First-principles data

1. Hf8Cu5Pb2 in No. 65: r²SCAN ΔH_f -0.12 eV atom⁻¹
2. Cs2InGaF6 in No. 1: r²SCAN ΔH_f -2.77 eV atom⁻¹
3. Ga2AlSe2S2 in No. 166: r2SCAN+rVV10 ΔH_f -0.87 eV atom⁻¹
4. LiCuMg11Zn15Te27 in No. 160: r²SCAN ΔH_f -0.73 eV atom⁻¹
5. Re3ON in No. 164: r²SCAN ΔH_f -0.51 eV atom⁻¹
6. YWC2 in No. 62: r²SCAN ΔH_f -0.38 eV atom⁻¹
7. Bi2Cu4Sc3O6 in No. 164: r²SCAN ΔH_f -1.99 eV atom⁻¹
8. ThRuC2 in No. 76: r²SCAN ΔH_f -0.31 eV atom⁻¹
9. La3ThO6I in Cmcm: r²SCAN ΔH_f -3.62 eV atom⁻¹
10. boron oxide in No. 193: r²SCAN ΔH_f -2.49 eV atom⁻¹ [experiment: B2O3 (phase not stated): formation enthalpy = -1273 kJ/mol, or -2.639 eV/atom (298 K)]
11. OsBe4Ge in F-43m: r²SCAN ΔH_f -0.17 eV atom⁻¹
12. La3CAs in No. 62: r²SCAN ΔH_f -0.83 eV atom⁻¹
13. Zr2Ge2As in No. 38: r²SCAN ΔH_f -0.85 eV atom⁻¹
14. MnCu3Sb2 in No. 99: r²SCAN ΔH_f -0.01 eV atom⁻¹
15. YIn5(BO3)6 in No. 147: r²SCAN ΔH_f -2.46 eV atom⁻¹
16. Sr2PaN3 in No. 12: r2SCANh ΔH_f -1.52 eV atom⁻¹